Calculated properties

| formula | symmetry | case | functional | remark | Cd 3d core-electron binding energy shift (ΔCEBE) relative to the pristine lattice [eV] |
|---|---|---|---|---|---|
| zinc-blende cadmium(II) telluride | F-43m, No. 216 | complex of a cadmium vacancy and a tellurium vacancy, charge 0, atom: Cd with 4 Te at 2.79 to 2.87 Å, 4.5 Å from the defect | PBEsol ΔSCF on r2SCAN geometries | such values missed their lab check, which had only other elements | -0.22 |